{"compound": "K2AuBi", "space_group": "Cmcm, orthorhombic", "method": "r²SCAN+rVV10", "bulk modulus K [GPa]": 19}
{"compound": "Ga2V4S7", "space_group": "C2/m, monoclinic", "method": "DFT (r2SCAN)", "bulk modulus K [GPa]": 37}
{"compound": "Ni5Pt7", "space_group": "P4/mmm", "method": "DFT (r2SCAN)", "bulk modulus K [GPa]": 232}
{"compound": "Fe2CoNi3B3", "space_group": "Fmmm, orthorhombic", "method": "DFT (r2SCAN)", "bulk modulus K [GPa]": 259}